{"formula": "ScHfZn2", "sg": "P4/mmm", "xc": "HSE06 hybrid DFT", "DOS near E_F (about ±0.4 eV) [states/eV per atom]": 0.498}